## CuCr$_2$O$_4$ (space group I4$_1$/amd, tetragonal), share: 15
HSE06 with 15% exact exchange results
HSE06 bandgap (15% HF exchange): 0.94 eV